According to GGA-PBEsol, diffusion of the interstitial O along the Σ5 (310)[001] symmetric tilt grain boundary in CsCl-type NiAl (remark: not checked against measurements) has a segregation energy from the same defect in bulk NiAl (negative if bound) of -1.88 eV.